First-principles data

When one impact of a neutral 25 eV H atom on bare amorphous InGaZnO4 (incident along the normal, aimed at a point 0.1 Å from the highest In atom, on a line that passes 1.69 Å from O at the top and 0.10 Å from In 1.2 Å below the top, slab at 0 K) is calculated with r²SCAN molecular dynamics (remark: not checked against measurements; the pseudopotentials make the closest collision's repulsion too high; one trajectory, not a mean; a learned potential made the glass), the H kinetic energy after reflection is 24.13 eV, the scattered H energy normalized to its incident energy is 96.5 %, the polar emission angle of reflected hydrogen, measured from the target normal is 18 degrees and the scattering angle of reflected H relative to the incident direction is 162 degrees.